Computed values

InAl2PSb2 (11-20) in P3m1 (thickness t = 8.5 Å) was studied in PBEsol, where its electron affinity equals 4.15 eV. Within MS1, YCuS2 (11-20) in P3m1 (thickness t = 3.9 Å) is found to have an electron affinity of 2.60 eV. A two-dimensional (2D) nanosheet of thallium oxychloride was studied in HSEsol, where its electron affinity equals 6.23 eV. A two-dimensional (2D) nanosheet of InGa2Te3 in C2/m (1-layer slab) was studied in HSE06+D3, where its electron affinity equals 3.38 eV. Within r2SCAN+D3(BJ), a two-dimensional (2D) nanosheet of ZrSHBr in R3m (1-layer slab) (remark: doubtful) is found to have an electron affinity of 4.57 eV. Within EV93, CaZnO2 (10-10) in P3121 (thickness t = 11.0 Å) is found to have an electron affinity of 2.08 eV. MoInO4 (0 0 1) in P21/c (thickness t = 3.6 Å) was studied in HSEsol, where its electron affinity equals 4.03 eV. Within r2SCAN+D3(BJ), a sheet of Cu2TeCl6 in R-3 (2 layers) is found to have an electron affinity of 4.32 eV. A two-dimensional (2D) nanosheet of B2S2O9 in C2 (1-layer slab) was studied in rVV10, where its electron affinity equals 2.97 eV. Within r2SCAN, Pb3Sn2S4Se (1 0 0) in I4mm (thickness t = 8.3 Å) is found to have an electron affinity of 3.37 eV. Within r2SCAN, InGa4NAs4 (11-20) in R3m (thickness t = 3.9 Å) is found to have an electron affinity of 3.42 eV. A two-dimensional (2D) nanosheet of cadmium iodide in R-3m (3-layer-thick film) was studied in rVV10, where its electron affinity equals 4.26 eV. NaBC (11-20) in P63/mmc (thickness t = 7.0 Å) was studied in LDA, where its electron affinity equals 2.22 eV. silver sulfide (1 0 0) in P212121 (thickness t = 8.8 Å) was studied in r2SCAN+D3(BJ), where its electron affinity equals 4.03 eV. Measurements on Ag2S (P21/c) find an electron affinity of 3.66 eV. Within rVV10, a two-dimensional (2D) nanosheet of In2TeS in R3m (1-layer slab) (remark: doubtful) is found to have an electron affinity of 5.16 eV. A two-dimensional (2D) nanosheet of Hf3Zr2S2Se8 was studied in HSE06, where its electron affinity equals 4.89 eV.